DFT results

* ordered Ga₀.₄Al₀.₆P₀.₂As₀.₈ (space group Imm2): PET-OMat-S (machine-learned potential) softest optical mode frequency at q = 0 (negative if unstable) 61.64 cm⁻¹
* SnV2Te4 (space group C2/m): PET-OMat-S (machine-learned potential) softest optical mode frequency at q = 0 (negative if unstable) 48.84 cm⁻¹
* C₄H₁₂F₄O₂Se₂Sn₂ (space group P-1), at 8 GPa: MACE-MPA-0+D3(BJ) (machine-learned potential) softest optical mode frequency at q = 0 (negative if unstable) 65.01 cm⁻¹
* Pd₂CoFe (space group P3m1): SevenNet-l3i5 (machine-learned potential) softest optical mode frequency at q = 0 (negative if unstable) 39.69 cm⁻¹
* ordered Sc₀.₈Ga₀.₂N (space group I-4m2): DFT-PBEsol softest optical mode frequency at q = 0 (negative if unstable) 103.2 cm⁻¹
* Bi₄Sb₂Se₉ (space group Cm): PET-OMat-S+D3(BJ) (machine-learned potential) softest optical mode frequency at q = 0 (negative if unstable) 41.64 cm⁻¹
* WRuO₄ (space group I4₁md): SevenNet-0 (machine-learned potential) softest optical mode frequency at q = 0 (negative if unstable) 90.57 cm⁻¹
* InPd₂Hf (space group P4/mmm): optB88-vdW softest optical mode frequency at q = 0 (negative if unstable) 81.61 cm⁻¹
* Cs₃Cl₂Br (space group P-3m1): DFT-PBEsol softest optical mode frequency at q = 0 (negative if unstable) 40.10 cm⁻¹, average high-frequency dielectric constant 2.558, polarization-averaged long-wavelength refractive index 1.599, optical anisotropy Δn (ne − no) 0.000
* RuNi2Al3 (space group P4/mmm): DFT-PBEsol softest optical mode frequency at q = 0 (negative if unstable) 133.2 cm⁻¹
* ordered In₀.₈Ga₀.₂As₀.₂Sb₀.₈ (space group Imm2): PET-OMat-S (machine-learned potential) softest optical mode frequency at q = 0 (negative if unstable) 32.59 cm⁻¹
* hexagonal lanthanum oxysulfide, (0001)-plane biaxial strain: +1.5%: DFT-PBEsol softest optical mode frequency at q = 0 (negative if unstable) 104.3 cm⁻¹
* Ga₂CuAu₂La (space group P-3m1): PET-OMat-S (machine-learned potential) softest optical mode frequency at q = 0 (negative if unstable) 27.31 cm⁻¹
* C₁₈H₁₅IF₃NO (space group P1): SevenNet-l3i5+D3(BJ) (machine-learned potential) softest optical mode frequency at q = 0 (negative if unstable) 32.97 cm⁻¹
* Ga₅In₂N₇ (space group R3m): MACE-MPA-0 (machine-learned potential) softest optical mode frequency at q = 0 (negative if unstable) 45.84 cm⁻¹
* NbLuN₂ (space group P6₃/mmc): PET-OMAD-S (machine-learned potential) softest optical mode frequency at q = 0 (negative if unstable) 84.37 cm⁻¹
* ordered Sn₀.₅Ge₀.₅Se₂ (space group P-42c): DFT-PBEsol softest optical mode frequency at q = 0 (negative if unstable) 41.32 cm⁻¹
* Pb₂CuAgBa (space group P4/nmm): PET-MAD-S 1.6 (machine-learned potential) softest optical mode frequency at q = 0 (negative if unstable) 21.96 cm⁻¹
* FeCr₃ (space group Pm-3n): DFT-PBEsol (remark: doubtful) softest optical mode frequency at q = 0 (negative if unstable) 157.8 cm⁻¹
* kotulskite (palladium monotelluride) (space group P6₃/mmc), shear strain of +1.5% between the [1-100] and [0001] directions: optB88-vdW softest optical mode frequency at q = 0 (negative if unstable) 69.83 cm⁻¹
* Sb4Te2S (space group R-3m): PET-OMat-S+D3(BJ) (machine-learned potential) (remark: doubtful: it relaxed to a cell whose proportions differ from the given one's by over 8%) softest optical mode frequency at q = 0 (negative if unstable) 32.57 cm⁻¹
* Y2Cu2S (space group P-6m2): PET-OMat-S (machine-learned potential) softest optical mode frequency at q = 0 (negative if unstable) 70.72 cm⁻¹
* weberite-type NbLa₃O₇ (space group Pnma): DFT-r2SCAN softest optical mode frequency at q = 0 (negative if unstable) 31.64 cm⁻¹, average high-frequency dielectric constant 4.578, polarization-averaged long-wavelength refractive index 2.140
* Sc₂YTe₃ (space group P-3m1): MACE-MPA-0 (machine-learned potential) softest optical mode frequency at q = 0 (negative if unstable) 67.01 cm⁻¹